Calculated properties

- Y3Cu4Ga4 (Immm): r²SCAN DOS at EF 0.73 per eV per atom
- CaLaTe2 (P4/mmm): r²SCAN+rVV10 DOS at EF 0.37 per eV per atom
- rubidium (Rb) (Fm-3m, #225): r²SCAN DOS at EF 0.84 per eV per atom
- Ni9GaAl2 (P4/mmm): r²SCAN DOS at EF 0.51 per eV per atom